Computed values

According to DFT (r2SCAN), a (20-1)-oriented surface of Ba<sub>2</sub>Te<sub>7</sub>O<sub>16</sub> in C2, No. 5 has a specific surface energy of 0.44 J m-2.
According to r2SCANh, GaTa3N6 in Cmc21 has an atomic volume of 10.6 A^3/atom.
According to the Bethe-Salpeter equation for an X-ray absorption spectrum (on r2SCAN's bands), (NO)(PF<sub>6</sub>) in Pc, No. 7 has an O K-edge XANES first-peak cross section (BSE) of 9.61 Mb.
According to DFT (r2SCAN), Nb11Tc6H in I-4m2 has a mass density of 9.36 g/cm^3, an energy relative to competing phases of 32 meV atom⁻¹, an energy of cohesion of 6.45 eV/atom and a N(E<sub>F</sub>) of 0.45 per eV per atom.
At the DFT (r2SCAN) level, a (101)-oriented surface of In<sub>3</sub>Sn<sub>3</sub>Sb<sub>2</sub> in P-4m2, No. 115 shows a specific surface energy of 0.55 J m-2.
According to DFT (r2SCAN), PdPtS<sub>2</sub> in Pmmm, No. 47 has a mass density of 8.08 g/cm^3, an energy relative to competing phases of 3 meV atom⁻¹ and an energy of cohesion of 4.43 eV/atom.
At the DFT (r2SCAN) level, BaGe<sub>2</sub>P<sub>2</sub> in R-3m, No. 166 shows a magnetic moment of 0.00 μ_B/atom.
According to Ziman's formula (on r2SCAN's electron-phonon coupling, with PBEsol's spin-orbit correction), BiIn<sub>4</sub>Te<sub>3</sub> in Pm-3m, No. 221 (spin-orbit: if heavy) has a r2SCAN phonon-limited temperature coefficient of resistivity α at 300 K with any correction for spin-orbit coupling of 0.341 % per K.
According to DFT (r2SCAN), a (2-12)-oriented surface of Cs<sub>2</sub>TiSnMo<sub>2</sub>O<sub>8</sub>(AsO<sub>4</sub>)<sub>2</sub> in P-1, No. 2 has a specific surface energy of 0.41 J m-2.
According to r2SCANh, TlPaO<sub>3</sub> in Pm-3m, No. 221 has a calculated min. direct gap of 4.22 eV, a calculated electronic band gap E<sub>g</sub> with SOC included of 3.63 eV, a mass density of 9.63 g/cm^3 and an energy relative to competing phases of -41 meV atom⁻¹.
At the DFT (r2SCAN) level, NiSi2 in Fm-3m shows a mass density of 4.88 g/cm^3, an energy relative to competing phases of -27 meV atom⁻¹ and a N(E<sub>F</sub>) of 0.27 per eV per atom. As measured, NiSi2 (Fm-3m) has a density of 4.84 g/cm³ (C1 (CaF2 type)).
At the r2SCAN, with independent particles level, Fe<sub>2</sub>SiS<sub>4</sub> in P-42m, No. 111 (gap: own, wavelength: 249, period: 100, width: 30, height: 150) shows a n<sub>film</sub>(249 nm) of 2.48 and an imaginary part of the film's refractive index at 249 nm of 0.75.